low-density amorphous structure of InGaZnO$_{4}$ at 5.24 grams per cubic centimetre, O atom (bonded to 2 Ga and 1 Zn; 2.93 Å from the defect) at an O vacancy holding one H (charge -1; as H on metal; the missing O was bonded to 2 Ga and 2 Zn; nearest metals Ga at 1.8 Å, Zn at 2.5 Å, Ga at 2.9 Å, In at 3.3 Å and Zn at 3.5 Å); HSE06 on r²SCAN geometries (remark: such values missed their lab check; a learned potential made the glass; it may ionize in a larger cell; metals trap two of the electrons, and in HSE06 such forms are almost never as stable as charge +1; includes a lasting rearrangement of the glass); ¹⁷O C_Q: 5.43 MHz